[r²SCAN] Fe3PtNi3 in R3m, +2.4% equibiaxial strain in (0001): net spin moment = 1.64 μB per atom
[r²SCAN] Na3V2SbO6 in C2/m: net spin moment = 0.00 μB per atom
[LAK] MnFeAs in P4/nmm, +3% uniaxial strain along [110]: net spin moment = 0.00 μB per atom
[PBE+U] CdMn3O7 in R-3: net spin moment = 0.82 μB per atom